Within RPBE//rev-vdW-DF2, the elementary step MoOCl4* + Zn* ⟶ MoOCl3* + ZnCl* on Zn-precovered Mo(110) at 14.3 Zn per nm² (1.12 nm² cell) (remark: the barrier may be too low, as DFT didn't follow the whole path; DFT didn't follow the whole path) is found to have an energy barrier measured from the isolated adsorbed reactants of 0.19 eV.

Within rev-vdW-DF2, the reaction CH3C(CH)C(CH)CH3* + O* → CH3C(C)C(CH)CH3* + OH* on Ru(10-11) (remark: this method missed its lab check) is found to have an energy barrier measured from the isolated adsorbed reactants of 1.26 eV.